Calculated properties

| Formula | Symmetry | Theory | Largest atomic moment [μB] | Magnetisation [T] | Size of the spin polarisation at Fermi level [%] |
|---|---|---|---|---|---|
| Ru$_{3}$O$_{4}$ | P2/m | DFT-r2SCAN | 0.77 | 0.02 | 1 |